DFT results

[revTPSS] InAlO3 (Pm-3m): cell volume per atom = 10.0 Å³/atom